First-principles data

DFT-PBEsol gives a (010)-oriented surface of Al2 Ti1 (space group Pmmn, No. 59) (5.6 Å slab) a density of states within about 0.2 eV of the Fermi level of 0.966 states/eV per atom.